First-principles data

We ran PBEsol on r²SCAN+rVV10 geometries on a free-standing (111) film of 5 cation layers cut from cubic P-43m HfO2 (with 4 H2O taken up on each face per 44 Å² cell) (remark: not checked against measurements) and found that its relative energy of the parent bulk polymorph, referenced to bulk monoclinic P21/c is 155.8 meV per cation.

We ran rev-vdW-DF2 on an adlayer of dmap on Cu(111) (1.41 nm² cell, dmap: 1-dimethylamino-2-propoxide) and found that its work function at an adsorbate density of 0.7 nm⁻² is 4.06 eV, its mean net charge per adsorbate from Bader analysis, coverage 0.7 per nm² is -0.51 e, its work function at an adsorbate density of 1.4 nm⁻² is 3.46 eV, its mean net charge per adsorbate from Bader analysis, coverage 1.4 per nm² is -0.55 e, its work function at an adsorbate density of 2.1 nm⁻² is 3.12 eV and its mean net charge per adsorbate from Bader analysis, coverage 2.1 per nm² is -0.58 e.

When low-density a-InGaZnO₄ (5.24 g/cm³) with interstitial F (at a site where it rests at charge -1 as a fluoride ion, with F bonded to Zn at 2.21 Å, In at 2.22 Å, In at 2.63 Å, Fermi level at the conduction band minimum, against ½F2) is calculated with hybrid DFT (HSE06) (remark: a learned potential made the glass; not checked against measurements; one site in one model), the defect formation energy E^f[X^q] for q = -1 is -3.48 eV.

We ran r²SCAN+rVV10 on Rh cluster with 5 atoms on Ru(0001) (lowest flat-lying form) (remark: the program warned about an electronic state) and found that its shortest Rh-Rh distance in the cluster is 2.63 Å, its d_min(Ru_surf) is 2.50 Å, its sum of the Bader charges of the cluster atoms is -0.65 e, its net Hirshfeld spin moment of the cluster is 2.6 μ_B and its metal–support adhesion energy of the whole cluster, with the free cluster held in its adsorbed shape (positive if bound) is 16.06 eV.

When a free-standing (1̄11) slab of monoclinic (P21/c) HfO₂ with 6 cation layers (bare, doped with 1 Al for Hf and 1 F for O per 44 Å² cell, dopants in the second cation layer) is calculated with LDA on r²SCAN+rVV10 geometries (remark: not checked against measurements), the solution energy (taking up corundum and HF and giving off monoclinic HfO2 and H2O) is 0.231 eV per Al and the doping-induced change in the vacuum level difference (dopant-side surface minus opposite surface) is 0.04 eV.

We ran DFT (r2SCAN) on the Se_Si-Hᵢ complex in diamond cubic silicon [#227] (charge +1, C3v symmetry, atom: the defect's H, with 1 Si as neighbours) and found that its largest eigenvalue of the on-site force-constant matrix (all other atoms held fixed) is 13.9 eV/Å², its intermediate principal value of the onsite force-constant tensor Φ_ii (all other atoms clamped) is 2.34 eV/Å², its smallest eigenvalue of the on-site force-constant matrix with all other atoms held fixed is 2.28 eV/Å² and its ΔZPE (H − D, harmonic approximation) is 63 meV.

When wurtzite AlN co-doped with Ca (8.33% of cation sites) and Zr (8.33% of cation sites) (stress-free, one quasi-random Al40Ca4Zr4N48 cell) is calculated with r²SCAN+rVV10 (remark: this method missed its lab check), the k_t^2 is 9.5 %.

When an O atom (bonded to 3 In and 1 Ga; 2.73 Å from the defect) at an O vacancy (charge 0; the missing O was bonded to 1 In and 2 Ga; nearest metals Ga at 1.4 Å, Ga at 1.6 Å, In at 2.6 Å, In at 3.8 Å and In at 3.9 Å) in amorphous In-Ga-O with In:Ga = 1:1 is calculated with HSE06 on r²SCAN geometries (remark: such values missed their lab check; a learned potential made the glass), the NQCC C_Q for ¹⁷O is 1.60 MHz.

When anatase TiO2 with 4 La for Ti and 2 O vacancies in 8 formula units (lowest arrangement found, stress-free, space group P21/c, the ideal anatase cell's axes a ≤ b) is calculated with DFT (PBEsol) (remark: not checked against measurements; the anatase cell is probably only metastable; the anatase cell is partly reconstructed), the lattice parameter along the a axis is 3.740 Å, the cell length b is 4.037 Å, the length of lattice vector c is 11.743 Å, the volume per formula unit is 43.90 Å³ and the greatest deviation of any interaxial angle from 90° is 7.8 degrees.

When the reaction NH2* → NH* + H* on Ir(211) is calculated with harmonic transition-state theory on rev-vdW-DF2 (remark: this method missed its lab check on barriers), the log10 k_fwd (s⁻¹) at 200 °C is 0.6, the log10 k_fwd (s⁻¹) at 300 °C is 2.8, the log10 k_fwd (s⁻¹) at 400 °C is 4.4 and the common logarithm of the rate constant of the back reaction in s⁻¹ per site, at 300 °C and unit coverages is 2.1.

We ran ωB97M(2)//PBE0-D3(BJ) on the gas-phase reaction Al(acac)3 + H2O → Al(OH)(acac)2 + Hacac (acac: acetylacetonato) (remark: not checked against measurements) and found that its 298 K reaction enthalpy is 82.2 kJ/mol.

When gaseous WH2(HCOO)Cp is calculated with PW6B95-D3(BJ)//ωB97X-D3(BJ), the singlet–triplet gap (E_T − E_S) is 29.5 kJ/mol.